HSE06 on r2SCAN geometries predicts that an In atom (bonded to 4 O; to 5 O without the defect; 2.69 Å from the defect) at an O vacancy holding two H (charge +2; as one H on metal and a hydroxyl; the missing O was bonded to 3 In and 1 Ga; nearest metals In at 2.0 Å, In at 2.2 Å, Ga at 2.4 Å, In at 2.8 Å and In at 3.8 Å) in non-crystalline In-Ga oxide of metal composition In:Ga = 1:1 (remark: such values missed their lab check, which had only other elements; a learned potential made the glass) has a quadrupole coupling C_Q of ¹¹⁵In of 329 MHz.
r2SCAN+rVV10 gives the etch step Cl(g) → Cl (on its neighbour Si), with none of the surface's bonds parted (the first reaction of Cl• near the Si-Si back bond of (*Si)2SiF2; once the site has reacted with 1 F2) on Si(100)-(2×1) passivated with one F per dimer atom (two per dimer) (surface area of 1.18 nm² per cell) (remark: not checked against measurements; the path was followed in a higher electronic state; without the halogen atom's spin-orbit coupling) a reaction energy (from the separated reactants to the product) of -1.51 eV.
r2SCAN+rVV10 predicts that I-covered InP(110) at a coverage of 4.1 I atoms/nm², starting from the clean surface (surface area of 1.47 nm² per cell) (remark: a rebuilt layer, which a real surface needn't reach) has a number of broken back bonds in the cell of 3.
r2SCAN molecular dynamics predicts that a recoiling Ga atom in GaN (space group P63mc) (wurtzite structure, bonded to 4 N, 192-atom cell at 0 K, kicked about 3° off [10-10], 59° from pointing at a bonded neighbour, on a line that passes 0.6 Å from the N atom 3.7 Å ahead, one trajectory after a recoil of 51.4 eV) has a kinetic energy of the struck atom (at 5.66 fs) of 48.63 eV, a kinetic energy of the struck atom (at 7.57 fs) of 47.14 eV, a kinetic energy of the struck atom (at 11.47 fs) of 43.67 eV, a kinetic energy of the struck atom (at 17.59 fs) of 34.21 eV, a kinetic energy of the struck atom (at 25.78 fs) of 15.62 eV and a kinetic energy of the struck atom (at 38.61 fs) of 10.19 eV.
r2SCAN on r2SCAN+rVV10 geometries predicts that a C atom (in a molecule with no bond to the surface; bonded to H and 2 N; C-N 1.33 to 1.34 Å) of intact adsorbed 1,2,4-triazole on surface-hydroxylated (0001) α-Al₂O₃ (areal density of bridging OH = 15.3 nm⁻²) (adsorbate coverage of 0.73 per nm²) has a Bader charge of C (ground state) of 1.08 e, a Bader charge of C (with the core hole, counting its charge) of -0.20 e and an adsorbate's gain of Bader electrons with the core hole (which overstates the charge transfer) of 0.08.
HISS predicts that Ti on the La site in A-La₂O₃ (spin magnetic moments of 1 and 0 μB in charge states 0 and -1, respectively, metastable in charge state -1) (remark: a lower electronic state was found; the host also self-traps holes; such values missed their lab check) has a vertical emission energy if radiative (hole capture at charge -1) of 4.53 eV.
HSE06-D3(BJ)//r2SCAN+rVV10 predicts that the reaction O-H* + O-AlMe(OiPr)* → (O)2Al(OiPr)* + CH4 (later ligand exchange; following O-H* + AlMe2(OiPr) → O-AlMe(OiPr)* + CH4; the grafted Al is bonded to one O and one OH of the surface) on hydroxylated HfO₂ (monoclinic) (-111), 2.3 terminal + 2.3 bridging OH/nm^2 (A = 1.31 nm² per surface cell) (remark: not checked against measurements) has a reaction energy (to the separated products) of 0.94 eV, a reaction energy (to the adsorbed products, before desorption) of 0.70 eV and a desorption energy of the gaseous product of 0.23 eV.
PBEsol on HSE06 geometries gives a Mg–B defect pair (Mg_Al–B_Al) in wurtzite AlN (space group P6₃mc) (charge +1, spin 1, about Cs symmetry, nucleus: N with 3 Al at 1.91 Å and 1 Mg at 2.35 Å, 5.21 Å from the atom with the most spin) an isotropic ¹⁴N hyperfine coupling a of 4.56 MHz, an axial ¹⁴N hyperfine coupling b (A∥ = a + 2b) of 9.80 MHz, a quadrupole coupling eQVzz/h of ¹⁴N of 3.30 MHz and a net spin on the atom (in its Voronoi cell) of 0.427 electrons.
HSE06+D3(BJ) gives an O vacancy near the interface between amorphous SiO₂ and monolayer MoS₂, SiO₂ on top (d = 3.5 Å from interface 2 into a-SiO₂, local coordination 2 × Si) (remark: one site in one model; a metastable level; includes a wider rearrangement of the stack; not converged with the cell's size; this method missed its lab check) a vertical level above valence band of monolayer MoS2 (charge +1 to +2) of -0.36 eV, a relaxation energy after the vertical transition (charge +1 to +2) of 1.07 eV and a mass-weighted displacement ΔQ between the charge states (+2/+1) of 4.9 amu^½ Å.
PBEsol on rescaled r2SCAN geometries gives He bound to the Ti vacancy in TiAl (space group P4/mmm) (He coordinated by 4 Ti and 8 Al) (remark: not checked against measurements; run without spin, though r2SCAN would give the crystal moments) a binding energy of interstitial He to the vacancy (positive if they attract, without zero-point energy) of 2.26 eV and a binding energy of interstitial He to the vacancy (positive if they attract, with zero-point energy from r2SCAN) of 2.30 eV.
r2SCAN meta-GGA gives Hg on the Ge site in argutite (GeO₂) (in the q = -2 charge state) a Bader charge of O (mean over 2 atoms 2.1 Å from the defect's centre) of -1.24 e, a Bader charge of O (mean over 4 atoms 2.2 Å from the defect's centre) of -1.28 e, a Bader charge of Ge (mean over 2 atoms 2.9 Å from the defect's centre) of 2.61 e, a Bader charge of O (mean over 4 atoms 3.3 Å from the defect's centre) of -1.30 e, a Bader charge of Ge (mean over 2 atoms 3.4 Å from the defect's centre) of 2.59 e and a Bader charge of Ge (one atom 3.5 Å from the defect's centre) of 2.59 e.
optB88-vdW on rev-vdW-DF2 geometries predicts that an ordered monolayer of the phosphonic acid C11H25O3P (R-PO(OH)2 → RPO3H* + ½ H2, R = undecyl) on pristine NiAl(110) (Γ = 4.33 molecules nm⁻², 1/cell) (remark: this kind of calculation missed its lab check; such changes were mostly too negative; noisy by about 0.05 eV) has a change in work function on coating of -1.88 eV.
r2SCAN+rVV10 gives the polar Pca2₁ phase of Hf₀.₂₅Zr₀.₇₅O₂ with 3.12 cat.% Si (unstressed, disorder represented by a single Zr₂₄Hf₇SiO₆₄ quasirandom cell) a mean Born effective charge of Si of 4.40 e, a mean Born effective charge of Zr of 5.34 e, a mean Born effective charge of Hf of 5.27 e and a mean Born effective charge of O of -2.65 e.
scalar-relativistic r2SCAN gives an isolated pair of neutral Re and Tl atoms (lowest electronic state found, spin-unrestricted) an expectation value of S² (1 Å apart) of 2.01, an expectation value of S² (1.1 Å apart) of 2.01, an expectation value of S² (1.2 Å apart) of 2.01, an expectation value of S² (1.3 Å apart) of 2.01, an expectation value of S² (1.4 Å apart) of 2.21 and an expectation value of S² (1.5 Å apart) of 2.13.
r2SCAN meta-GGA predicts that an O atom (bonded to 3 Hf at 1.99 to 2.30 Å; 2.6 Å from the defect's centre; 4.4 Å into the monoclinic HfO2(010) from the electrode's outer plane) at interstitial H (4.2 Å into the monoclinic HfO2(010) from the electrode's outer plane) in a stack of (010)-oriented monoclinic HfO₂ between two (001)-oriented TiN electrodes (remark: one small model of the interface; the stack has a lower, rebuilt form; includes a wider rearrangement of the stack; atoms move off their sites) has a Bader charge of O (ground state) of -1.35 e.
HSE06 on r2SCAN geometries gives P-site O in the core of the 30° P-core Shockley partial in GaP (space group F-43m) (Burgers vector 1/6⟨112⟩, line along ⟨110⟩, glide plane (111), core structure: glide set, with its core atoms paired along the line, one defect per 15.4 Å of line) (remark: the same calculation in r2SCAN missed its lab check in Si; includes the potential of a charged line, which depends on the cell) a binding energy to the dislocation (positive if they attract, Fermi level 0.36 eV above the valence band) of 0.51 eV and a binding energy to the dislocation (positive if they attract, Fermi level 1.34 eV above the valence band) of 2.40 eV.
rev-vdW-DF2 with spin-orbit coupling gives a ZrS₂-supported ZrSSe layer (Se-Zr-S bottom to top) in AbC BcA registry (stacking written from the bottom layer up, anion sites capitalized, lattice mismatch fully accommodated by strain) (remark: not checked against measurements) a valence band maximum relative to the vacuum above (at Γ) of -5.811 eV, a share of the valence band maximum on layer 1 from the bottom of 0.00 %, a share of the valence band maximum on layer 2 from the bottom of 100 %, a conduction band minimum relative to the vacuum above (at M) of -5.481 eV, a share of the conduction band minimum on layer 1 from the bottom of 57 % and a share of the conduction band minimum on layer 2 from the bottom of 42 %.
CCSD(T)//ωB97X-D3(BJ) gives AlF₃ + SiHCl → Al(SiHClF)F₂ (insertion, gas phase) (remark: the same calculation in ωB97M-V missed its lab check on activation energies) an activation enthalpy at 298 K (from separated reactants, singlet path) of -66.5 kJ/mol.
DFT (PBEsol) predicts that the band of the bend of OH bonded to Si (the higher in wavenumber of 2 such; one mode per cell) at the reacting site after the step O-SiH2I* + H2O → O-SiH2(OH)* + HI (earlier: SiH2I2 binds at O-H and loses I as HI) on α-cristobalite SiO2(101) with 4.9 single silanols per nm² (1.6 nm² cell) (remark: not checked against measurements; the product may have lower forms) has an infrared intensity (per cell, field normal to the surface) of 4.0 km/mol.
TASK on r2SCAN+rVV10 geometries predicts that a shorted Pt(110)/t-Hf₀.₅Zr₀.₅O₂(100) (P42/nmc)/Pt(110) capacitor (8 cation planes thick, ordered alloy, clamped to the polar phase's lattice, pseudocubic indices, fourfold axis in the plane along the polar phase's long axis, fcc Pt strained to fit the film, abrupt single-domain model) (remark: not checked against measurements; the electrode is strained by up to 5.7%; an electrode reconstructed) has an out-of-plane electric field in the film (magnitude) of 0.2 MV/cm.
r2SCAN+rVV10 gives yttrium and hydrogen co-doped monoclinic HfO₂ (P21/c) with cation-site and anion-site dopant fractions of 6.25% and 3.12% respectively (unstressed, disorder represented by a single Hf₃₀Y₂O₆₂H₂ quasirandom cell) a mean Bader charge of Y of 2.21 e, a mean Bader charge of Hf of 2.72 e, a mean Bader charge of O of -1.36 e and a mean Bader charge of H of -0.64 e.
r2SCAN meta-GGA predicts that an O atom (bonded to 4 In; 2.94 Å from the defect) at an O vacancy holding one H (charge +1; as H on metal; the missing O was bonded to 4 In; nearest metals In at 1.9 Å, In at 2.4 Å, In at 2.4 Å, In at 2.8 Å and Zn at 3.5 Å) in amorphous In-Zn oxide (In:Zn = 2:1) (remark: such values missed their lab check; a learned potential made the glass) has a quadrupole coupling C_Q of ¹⁷O of 2.55 MHz and a field-gradient asymmetry η of 0.46.
r2SCAN meta-GGA gives Ar at the Σ5 (310)[001] symmetric tilt grain boundary in bcc Mo (substituting on the most open Mo site, one solute atom per 0.78 nm²) (remark: this method missed its lab check) a segregation energy from a substitutional site in bulk Mo (negative if bound) of -1.83 eV.
r2SCAN meta-GGA predicts that a freestanding [100]-oriented nanowire, 0.43 nm in diameter, of TaN (space group Fm-3m) (Ta₃N₃ per period, 6 atoms in total) has a share of the bulk's bonds lost in the ideal cut (bonds of up to 2.64 Å) of 44 % and a share of undercoordinated atoms in the ideal cut of 100 %.
r2SCAN meta-GGA predicts that a single layer of NbOI₂-type TaOCl₂ (relaxed from a polar initial structure) (remark: not checked against measurements; it has no polar well) has a lattice constant along the metal-oxygen chain axis of 3.838 Å, a lattice constant along the halogen-bridged axis of 6.653 Å, a thickness between its outer atomic planes of 3.92 Å and a metal dimerization (long minus short metal-metal distance across the halogen bridges) of 0.854 Å.
r2SCAN meta-GGA predicts that a vacancy–vacancy defect pair (V_Zn–V_S) in zincblende ZnS (space group F-43m) (charge 0, atom: Zn with 4 S at 2.27 to 2.38 Å, 3.7 Å from the defect) has a Bader charge of Zn (ground state) of 0.93 e and a change in the Bader charge of Zn (from the perfect crystal) of -0.01 e.
r2SCAN+rVV10//rev-vdW-DF2 gives the reaction Mo((CH3)3CN)2(CH3NCH2)(N(CH3)2)* → Mo((CH3)3CN)2(N(CH3)2)* + CH3NCH2* on Si-terminated Mo5Si3(110) (remark: the same calculation in rev-vdW-DF2 missed its lab check; the barrier may be too low, as DFT didn't follow the whole path) an activation barrier from the adsorbed reactant of 0.22 eV.
HSE06 hybrid DFT gives the tetragonal (P42/nmc) phase of Hf₀.₅Zr₀.₅O₂ doped with Pr on 12.5% of cation sites, with 3.12% of the O sites vacant for charge compensation (unstressed, disorder represented by a single Hf₁₄Zr₁₄Pr₄O₆₂ quasirandom cell) (remark: the same calculation in r2SCAN+rVV10 missed its lab check) a mean static permittivity (at fixed strain) of 49.2, a lowest principal static permittivity (at fixed strain) of 25.8, a middle principal static permittivity (at fixed strain) of 42.2 and a highest principal static permittivity (at fixed strain) of 79.6.
ωB97M-V/SMD//B3LYP-D4 predicts that the aqueous cleavage of the Si-O bond of Si(OSiH3)F2-OSiH3 (a cluster model of SiO2) by acid hydrolysis with H3O⁺ (4 further explicit waters, etchant at 1 mol/L, associative path) (remark: this method missed its lab check; probably too high, as the hydronium must stay beside the bond) has an electronic energy of the reactant complex relative to the separated reactants of -31.8 kJ/mol, an electronic energy of the first transition state relative to the separated reactants (Si-O forms) of -9.3 kJ/mol, an electronic energy of the first intermediate relative to the separated reactants (adduct) of -25.2 kJ/mol, an electronic energy of the second transition state relative to the separated reactants (2 H transfers) of 8.3 kJ/mol, an electronic energy of the second intermediate relative to the separated reactants (adduct) of -14.5 kJ/mol and an electronic energy of the third transition state relative to the separated reactants (Si-O breaks) of -4.1 kJ/mol.
r2SCAN meta-GGA predicts that a H–C defect pair (Hᵢ–C_As) in CuAu-I ordered InGaAs₂ (In and Ga in alternate (001) planes (the real alloy is mostly random), charge 0, Cs symmetry, local vibrational mode: the 5th highest of 6) (remark: the structure may be metastable in r2SCAN) has a share of the mode's kinetic energy (on the defect's C) of 0.78, a share of the mode's kinetic energy (on the defect's H) of 0.16, a share of the mode's kinetic energy (on an In 2.21 Å from the defect's C, the higher in share of 2 such) of 0.03, a share of the mode's kinetic energy (on an In 2.21 Å from the defect's C, the lower in share of 2 such) of 0.03 and an angle of the motion from the c axis (for the defect's C) of 90 degrees.
r2SCAN+rVV10//rev-vdW-DF2 gives cleavage of CH₃O* into CH₃* + O* on a D0₂₃ ZrAl₃(110) slab terminated by Al (remark: not checked against measurements) a reaction energy (each species adsorbed separately) of -0.96 eV.
r2SCAN with HSE06 band edges gives C on the O site in tetragonal PbTiO₃ (space group P4mm) (2c Wyckoff site, 2 Ti neighbors at an average of 1.97 Å, chemical potentials referenced to the elemental phases (Δμi = 0)) (remark: not checked against measurements) a formation energy with Fermi level in mid gap of 6.66 eV and a most stable charge with Fermi level in mid gap of 4 e.